DFT results

Within AMSET without the carriers' screening of phonons (r2SCAN's bands fitted to HSE06's, with spin-orbit coupling), AuGa2LiTe4 [I-4, #82] is found to have an n-type Seebeck coefficient S (10¹⁹ cm⁻³, 600 K, AMSET) of -166 μV/K, a polar optical phonon scattering rate of electrons in the pure crystal at 600 K of 40.7 per ps, a Fröhlich scattering fraction for electrons in the impurity-free crystal at 600 K of 92 % and an n-type electrical conductivity from AMSET at a carrier density of 10¹⁹ cm⁻³ and T = 600 K of 241 S/cm. Within AMSET without the carriers' screening of phonons (r2SCAN's bands fitted to HSE06's, with spin-orbit coupling), BaSnP2 [I-42d] (temperature: 600, bands: hse06, carriers: electrons, doping: 19) is found to have an n-type Seebeck coefficient S (10¹⁹ cm⁻³, 600 K, AMSET) of -520 μV/K, an n-type PF_max at 600 K calculated with AMSET of 15.5 μW/(cm K²), a maximum n-type power factor along the best axis at 600 K (AMSET) of 20.0 μW/(cm K²), a thermoelectric power factor (PF) anisotropy ratio, best/worst axis, with electron doping optimised for the best axis (AMSET, T = 600 K) of 3.1 and a ZT at optimal n-type doping (T = 600 K, assumed κL) of 0.71. As2SeTe2 [P21/c, #14] (temperature: 600, bands: hse06, carriers: electrons, doping: 19) was studied in AMSET without the carriers' screening of phonons (r2SCAN's bands fitted to HSE06's, with spin-orbit coupling), where its n-type Seebeck coefficient S (10¹⁹ cm⁻³, 600 K, AMSET) equals -416 μV/K, its n-type PF_max at 600 K calculated with AMSET equals 17.7 μW/(cm K²), its maximum n-type power factor along the best axis at 600 K (AMSET) equals 28.1 μW/(cm K²), its thermoelectric power factor (PF) anisotropy ratio, best/worst axis, with electron doping optimised for the best axis (AMSET, T = 600 K) equals 2.2 and its ZT at optimal n-type doping (T = 600 K, assumed κL) equals 0.70. Within AMSET without the carriers' screening of phonons (r2SCAN's bands fitted to HSE06's, with spin-orbit coupling), As4Sr3 [Fdd2, #43] (temperature: 600, bands: hse06, carriers: electrons, doping: 19) is found to have an n-type Seebeck coefficient S (10¹⁹ cm⁻³, 600 K, AMSET) of -369 μV/K, an n-type PF_max at 600 K calculated with AMSET of 12.1 μW/(cm K²), a maximum n-type power factor along the best axis at 600 K (AMSET) of 13.7 μW/(cm K²), a thermoelectric power factor (PF) anisotropy ratio, best/worst axis, with electron doping optimised for the best axis (AMSET, T = 600 K) of 1.4 and a ZT at optimal n-type doping (T = 600 K, assumed κL) of 0.47. Within AMSET without the carriers' screening of phonons (r2SCAN's bands fitted to HSE06's, with spin-orbit coupling), Si2Te3 [C2, #5] (temperature: 600, bands: hse06, carriers: electrons, doping: 19) is found to have an n-type Seebeck coefficient S (10¹⁹ cm⁻³, 600 K, AMSET) of -395 μV/K, an n-type PF_max at 600 K calculated with AMSET of 16.1 μW/(cm K²), a maximum n-type power factor along the best axis at 600 K (AMSET) of 32.0 μW/(cm K²), a thermoelectric power factor (PF) anisotropy ratio, best/worst axis, with electron doping optimised for the best axis (AMSET, T = 600 K) of 8.7 and a ZT at optimal n-type doping (T = 600 K, assumed κL) of 0.68. Within AMSET without the carriers' screening of phonons (r2SCAN's bands fitted to HSE06's, with spin-orbit coupling), BiGa3InKNa3Sb15 [Pm, #6] is found to have an n-type Seebeck coefficient S (10¹⁹ cm⁻³, 600 K, AMSET) of -359 μV/K, a polar optical phonon scattering rate of electrons in the pure crystal at 600 K of 55.7 per ps, a Fröhlich scattering fraction for electrons in the impurity-free crystal at 600 K of 78 % and an n-type electrical conductivity from AMSET at a carrier density of 10¹⁹ cm⁻³ and T = 600 K of 83 S/cm. Within AMSET without the carriers' screening of phonons (r2SCAN's bands fitted to HSE06's, with spin-orbit coupling), Ag2In2Te3Se [C2] is found to have an n-type Seebeck coefficient S (10¹⁹ cm⁻³, 600 K, AMSET) of -121 μV/K and a polar optical phonon scattering rate of electrons in the pure crystal at 600 K of 35.5 per ps. AsGa4Sb3 [I-42m, #121] was studied in AMSET without the carriers' screening of phonons (r2SCAN's bands fitted to HSE06's, with spin-orbit coupling), where its n-type Seebeck coefficient S (10¹⁹ cm⁻³, 600 K, AMSET) equals -222 μV/K and its polar optical phonon scattering rate of electrons in the pure crystal at 600 K equals 8.2 per ps.